Computed values

compound	case	method	remark	result
reaction of [MoO2Cl(OH)(H2O)2] with H⁺ and Cl⁻ in water to give [MoO2Cl2(H2O)2] and H2O	-	LC-ωPBE-D3(BJ)/SMD//B3LYP-D4 with no outer waters and a literature proton hydration energy	not checked against measurements, and ωB97M-V/SMD's mean absolute error on binding constants is 8.1 log units	decimal logarithm of the equilibrium constant K at 25 °C 6.2
the aqueous equilibrium [Ta(SO4)(OH)3(H2O)2] + HSO4⁻ + H⁺ ⇌ [Ta(SO4)2(OH)(H2O)3] + H2O	ligand, in any protonation state: sulfate	r2SCAN-D4/SMD//B3LYP-D4 with no outer waters and a literature proton hydration energy	not checked against measurements, and ωB97M-V/SMD's mean absolute error on binding constants is 8.1 log units	decimal logarithm of the equilibrium constant K at 25 °C -9.6
formation of [GeF(OH)4]⁻ and H2O from [Ge(OH)5]⁻ and HF in aqueous media	-	r2SCAN-D4/SMD//B3LYP-D4 with 12 explicit outer waters	not checked against measurements, and ωB97M-V/SMD's mean absolute error on binding constants is 1.8 log units	decimal logarithm of the equilibrium constant K at 25 °C 4.1
binding of neutral C4H6O6 to [Hf(OH)4(H2O)2] in water yielding [Hf(C4H3O6)(OH)(H2O)3] and 2 H2O	ligand, in any protonation state: L-tartrate	r2SCAN-D4/SMD//B3LYP-D4 with no outer waters	not checked against measurements, and ωB97M-V/SMD's mean absolute error on binding constants is 8.1 log units	decimal logarithm of the equilibrium constant K at 25 °C 10.0
aqueous equilibrium [NbO(OH)4(H2O)]⁻ + C4H6O6 ⇌ [NbO(C4H4O6)(OH)2]⁻ + 3 H2O	ligand, in any protonation state: L-tartrate	r2SCAN-D4/SMD//B3LYP-D4 with 12 explicit outer waters	not checked against measurements, and ωB97M-V/SMD's mean absolute error on binding constants is 1.8 log units	decimal logarithm of the equilibrium constant K at 25 °C 8.3
substitution step from [TiO(HPO4)(H2O)4] + H3PO4 to [TiO(H2PO4)2(H2O)3] + H2O in water	ligand, in any protonation state: phosphate	ωB97M-V/SMD//B3LYP-D4 with no outer waters	not checked against measurements, and ωB97M-V/SMD's mean absolute error on binding constants is 8.1 log units	decimal logarithm of the equilibrium constant K at 25 °C 9.6; standard Gibbs free energy of reaction at 25 °C -55.0 kJ/mol
reaction between neutral C2H2O4 and the [VO2(H2O)4]⁺ cation in water that yields [VO(C2HO4)(OH)(H2O)2]⁺ and releases 2 H2O	ligand, in any protonation state: oxalate	PBE0-D3(BJ)/SMD//B3LYP-D4 with no outer waters	not checked against measurements, and ωB97M-V/SMD's mean absolute error on binding constants is 8.1 log units	decimal logarithm of the equilibrium constant K at 25 °C -0.5
the aqueous equilibrium [MoO4]²⁻ + HF ⇌ [MoO3F(OH)]²⁻	-	r2SCAN-D4/SMD//B3LYP-D4 with no outer waters	not checked against measurements, and ωB97M-V/SMD's mean absolute error on binding constants is 8.1 log units	decimal logarithm of the equilibrium constant K at 25 °C 2.8
substitution step from [VOF2(OH)(H2O)2] + HF to [VOF3(H2O)2] + H2O in water	-	DLPNO-CCSD(T)/CBS//B3LYP-D4 plus ωB97M-V/SMD solvation with no outer waters	not checked against measurements, and ωB97M-V/SMD's mean absolute error on binding constants is 8.1 log units	decimal logarithm of the equilibrium constant K at 25 °C 3.7
formation of [NbO(O2)(OH)2(H2O)2]⁻ and H2O from [NbO(OH)4(H2O)]⁻ and H2O2 in aqueous media	ligand, in any protonation state: peroxide	r2SCAN-D4/SMD//B3LYP-D4 with no outer waters	not checked against measurements, and ωB97M-V/SMD's mean absolute error on binding constants is 8.1 log units	decimal logarithm of the equilibrium constant K at 25 °C 7.3
the aqueous equilibrium [WO(C6H4O2)(OH)2(H2O)] + C6H6O2 ⇌ [WO(C6H4O2)(C6H5O2)(OH)] + 2 H2O	ligand, in any protonation state: catecholate	r2SCAN-D4/SMD//B3LYP-D4 with 12 explicit outer waters	not checked against measurements, and ωB97M-V/SMD's mean absolute error on binding constants is 1.8 log units	decimal logarithm of the equilibrium constant K at 25 °C 0.6
aqueous equilibrium [Hf(OH)2(H2O)6]²⁺ + HSO4⁻ + H⁺ ⇌ [Hf(SO4)(H2O)7]²⁺ + H2O	ligand, in any protonation state: sulfate	r2SCAN-D4/SMD//B3LYP-D4 with 12 explicit outer waters	not checked against measurements, and ωB97M-V/SMD's mean absolute error on binding constants is 1.8 log units	decimal logarithm of the equilibrium constant K at 25 °C 6.6
substitution step from [VO(OH)3] + C6H6O2 to [VO(C6H5O2)(OH)2] + H2O in water	ligand, in any protonation state: catecholate	ωB97M-V/SMD//B3LYP-D4 with 12 explicit outer waters plus a DLPNO-CCSD(T) correction found without them	not checked against measurements, and ωB97M-V/SMD's mean absolute error on binding constants is 1.8 log units; a large T1 diagnostic	decimal logarithm of the equilibrium constant K at 25 °C 1.8
substitution step from [Hf(OH)4(H2O)2] + C3H4O4 to [Hf(C3H2O4)(OH)2(H2O)3] + H2O in water	ligand, in any protonation state: malonate	DLPNO-CCSD(T)/CBS//B3LYP-D4 plus ωB97M-V/SMD solvation with no outer waters	not checked against measurements, and ωB97M-V/SMD's mean absolute error on binding constants is 8.1 log units	decimal logarithm of the equilibrium constant K at 25 °C 8.7
reaction of [HfCl3(OH)(H2O)2] with H⁺ and Cl⁻ in water to give [HfCl4(H2O)2] and H2O	-	ωB97M-V/SMD//B3LYP-D4 with 12 explicit outer waters	not checked against measurements, and ωB97M-V/SMD's mean absolute error on binding constants is 1.8 log units	decimal logarithm of the equilibrium constant K at 25 °C -2.0; standard Gibbs free energy of reaction at 25 °C 11.4 kJ/mol
substitution step from [Hf(OH)4(H2O)2] + C2H5NO2 to [Hf(C2H5NO2)(OH)4(H2O)] + H2O in water	ligand, in any protonation state: glycinate	ωB97M-V/SMD//B3LYP-D4 with 12 explicit outer waters	not checked against measurements, and ωB97M-V/SMD's mean absolute error on binding constants is 1.8 log units	decimal logarithm of the equilibrium constant K at 25 °C 1.8; standard Gibbs free energy of reaction at 25 °C -10.4 kJ/mol
the aqueous equilibrium [WO3(OH)]⁻ + Cl⁻ + H2O + H⁺ ⇌ [WO2Cl(OH)2(H2O)]⁻	-	ωB97M-V/SMD//B3LYP-D4 with 12 explicit outer waters plus a DLPNO-CCSD(T) correction found without them	not checked against measurements, and ωB97M-V/SMD's mean absolute error on binding constants is 1.8 log units	decimal logarithm of the equilibrium constant K at 25 °C 0.8
[SnF2(OH)4]²⁻ + HF ⇌ [SnF3(OH)3]²⁻ + H2O in water	-	ωB97M-V/SMD//B3LYP-D4 with no outer waters	not checked against measurements, and ωB97M-V/SMD's mean absolute error on binding constants is 8.1 log units	decimal logarithm of the equilibrium constant K at 25 °C 10.1; standard Gibbs free energy of reaction at 25 °C -57.8 kJ/mol
formation of [Sb(H3SiO4)(OH)2(H2O)] from [Sb(OH)3] and H4SiO4 in aqueous solution	ligand, in any protonation state: silicate	PBE0-D3(BJ)/SMD//B3LYP-D4 with no outer waters	not checked against measurements, and ωB97M-V/SMD's mean absolute error on binding constants is 8.1 log units	decimal logarithm of the equilibrium constant K at 25 °C -1.5
[Ge(OH)6]²⁻(aq) + C3H4O4(aq) ⇌ [Ge(C3H2O4)(OH)4]²⁻(aq) + 2 H2O	ligand, in any protonation state: malonate	ωB97M-V/C-PCM//B3LYP-D4 with no outer waters	not checked against measurements, and ωB97M-V/SMD's mean absolute error on binding constants is 8.1 log units	decimal logarithm of the equilibrium constant K at 25 °C 25.3
formation of [Si(C2HO4)(OH)3(H2O)] from [Si(OH)4] and C2H2O4 in aqueous solution	ligand, in any protonation state: oxalate	ωB97M-V/C-PCM//B3LYP-D4 with no outer waters	not checked against measurements, and ωB97M-V/SMD's mean absolute error on binding constants is 8.1 log units	decimal logarithm of the equilibrium constant K at 25 °C -7.8
[MoO3(O2)]²⁻ + H2O2 ⇌ [MoO2(O2)2]²⁻ + H2O in water	ligand, in any protonation state: peroxide	PBE0-D3(BJ)/SMD//B3LYP-D4 with no outer waters	not checked against measurements, and ωB97M-V/SMD's mean absolute error on binding constants is 8.1 log units	decimal logarithm of the equilibrium constant K at 25 °C 4.3
the aqueous equilibrium [AsCl(OH)2] + Cl⁻ + H⁺ ⇌ [AsCl2(OH)] + H2O	-	PBE0-D3(BJ)/SMD//B3LYP-D4 with 12 explicit outer waters	not checked against measurements, and ωB97M-V/SMD's mean absolute error on binding constants is 1.8 log units	decimal logarithm of the equilibrium constant K at 25 °C -6.3
binding of neutral C4H6O5 to [WO2(OH)2(H2O)2] in water yielding [WO(C4H4O5)(OH)2] and 3 H2O	ligand, in any protonation state: L-malate	PBE0-D3(BJ)/SMD//B3LYP-D4 with no outer waters	not checked against measurements, and ωB97M-V/SMD's mean absolute error on binding constants is 8.1 log units	decimal logarithm of the equilibrium constant K at 25 °C 7.0